Calculated properties

At the HSE06 with spin–orbit coupling level, the Zn₀.₈₇₅Cd₀.₁₂₅O–Zn₀.₈₁₂₅Mg₀.₁₈₇₅O heterointerface on a (0001) GaN substrate shows an Ec(Mg₀.₁₈₇₅Zn₀.₈₁₂₅O) - Ec(Cd₀.₁₂₅Zn₀.₈₇₅O) of 0.575 eV, a calculated band gap Eg of Zn0.875Cd0.125O of 2.10 eV and a calculated band gap Eg of Zn0.8125Mg0.1875O of 2.84 eV. According to r2SCAN, CaSi/InGaP₂(110) has an interface energy per unit area of -0.599 J m-2. At the r²SCAN+rVV10 level, Re(101̄0) on a Ti₆O(101̄0) substrate shows an interfacial work of separation of 5.03 J m-2, a minimum distance across the interface d_min of 2.42 Å and a junction contact potential of 1.60 eV. According to r²SCAN+rVV10, SrN₆(011) on a LiAlSi(110) substrate has an interfacial work of separation of 0.696 J m-2, a minimum distance across the interface d_min of 2.02 Å and an interface dipole of -0.441 eV. At the r²SCAN+rVV10 with HSE06 band edges level, Pt₅Se₄(001) on top of Gd₃BiO₃(100) (remark: this method failed a lab check: a barrier's change between two metals on one substrate; 4f levels left out) shows an electron barrier height of 1.03 eV and a hole barrier height of -0.412 eV. According to r²SCAN+rVV10 with HSE06 band edges, the La₂O₂Te(101)/cubic HfO₂(111) heterojunction, lattice match 2 has an Ev(La₂O₂Te) - Ev(HfO₂) of 3.42 eV and an Ec(La₂O₂Te) - Ec(HfO₂) of 0.610 eV. According to HSE06 with spin–orbit coupling, the Ga0.3125Al0.6875As–Al0.5625In0.4375As heterointerface on a (110) Al0.5625In0.4375As substrate has an Ec(In₀.₄₃₇₅Al₀.₅₆₂₅As) - Ec(Al₀.₆₈₇₅Ga₀.₃₁₂₅As) of -0.0437 eV, an Ev(Al₀.₆₈₇₅Ga₀.₃₁₂₅As) - Ev(In₀.₄₃₇₅Al₀.₅₆₂₅As) of 0.0612 eV, a calculated band gap Eg of Ga0.3125Al0.6875As of 1.57 eV and a calculated band gap Eg of Al0.5625In0.4375As of 1.58 eV. According to r²SCAN+rVV10, Ti₂N(110) on a PbZrO₃(011) substrate has a minimum distance across the interface d_min of 1.84 Å and an interface dipole of -0.900 eV. At the r²SCAN+rVV10 level, Ni₃N(0001) on an Au(111) substrate shows an interfacial work of separation of 3.24 J m-2, a minimum distance across the interface d_min of 2.48 Å and a junction contact potential of 0.183 eV. According to r²SCAN+rVV10, Fm-3m Cu(111) on I41/amd ScVO4(101) (remark: this method failed a lab check: work of separation) has an interfacial work of separation of 0.862 J m-2. According to r²SCAN+rVV10, YAg(110) on a Ge₂Sb₂Te₅(0001) substrate has a minimum distance across the interface d_min of 2.76 Å and an interface dipole of -0.737 eV. According to r²SCAN+rVV10 with HSE06 band edges, the cubic HfO₂(111)/TiO₂(100) (P4₂/mnm) heterojunction has an Ev(HfO₂) - Ev(TiO₂) of -0.221 eV and an Ec(HfO₂) - Ec(TiO₂) of 1.84 eV. According to r²SCAN+rVV10, TiW(100) [bcc (100)] on a TiSi(210) substrate has an interfacial work of separation of 3.42 J m-2, a minimum distance across the interface d_min of 2.39 Å and a junction contact potential of -0.519 eV. At the r²SCAN+rVV10 level, GaAs(110) on a ZrGeTe₄(010) substrate shows an interfacial work of separation of 0.345 J m-2, a minimum distance across the interface d_min of 2.98 Å and an interface dipole of 0.483 eV. According to r2SCAN, Ag/CdSe(0001̄) has an interface energy per unit area of 0.552 J m-2. According to r²SCAN+rVV10, Ag(100) on a Fe(100) substrate has an interfacial work of separation of 3.09 J m-2, a minimum distance across the interface d_min of 2.75 Å and a junction contact potential of 0.483 eV. At the r²SCAN+rVV10 with HSE06 band edges level, Ni₂Si(001) on top of MgB₉N(101̄1) (remark: this method failed a lab check: a barrier's change between two metals on one substrate) shows an electron barrier height of 1.08 eV and a hole barrier height of 1.27 eV. At the r²SCAN+rVV10 level, Na(110) on a Hf₃Si₂(110) substrate, lattice match 3 shows an interfacial work of separation of 1.64 J m-2, a minimum distance across the interface d_min of 3.00 Å and a junction contact potential of -1.51 eV. At the r²SCAN+rVV10 level, NiSb(101̄0) on an Au(111) substrate shows an interfacial work of separation of 1.50 J m-2, a minimum distance across the interface d_min of 2.66 Å and a junction contact potential of -0.504 eV. At the r²SCAN+rVV10 level, I4/mmm Ba4Sb2O(001) on P63/mmc BN(0001) shows an interfacial work of separation of 0.325 J m-2, a minimum distance across the interface d_min of 3.35 Å and an interface dipole of 0.405 eV. At the r²SCAN+rVV10 with HSE06 band edges level, Pt(001) deposited on rock salt-structured NaF(110) shows an electron barrier height of 4.10 eV. According to r²SCAN+rVV10 with HSE06 band edges, the CaF₂(111)/rhombohedral InSe(0001) heterojunction, lattice match 2 has an Ev(CaF₂) - Ev(InSe) of -3.80 eV and an Ec(CaF₂) - Ec(InSe) of 4.57 eV. According to HSE06 with spin–orbit coupling, the MgSe₀.₅S₀.₅–In₀.₆₈₇₅Ga₀.₃₁₂₅As₀.₁₈₇₅P₀.₈₁₂₅ heterointerface on a (110) GaAs substrate has an Ev(MgS₀.₅Se₀.₅) - Ev(In₀.₆₈₇₅Ga₀.₃₁₂₅As₀.₁₈₇₅P₀.₈₁₂₅) of -1.78 eV, a calculated band gap Eg of MgSe0.5S0.5 of 3.84 eV and a calculated band gap Eg of In₀.₆₈₇₅Ga₀.₃₁₂₅As₀.₁₈₇₅P₀.₈₁₂₅ of 1.46 eV. At the r²SCAN+rVV10 level, Pmn21 TaIrTe4(001) on P-6m2 TaN(11-20) shows an interfacial work of separation of 1.24 J m-2, a minimum distance across the interface d_min of 2.67 Å and a junction contact potential of -0.134 eV.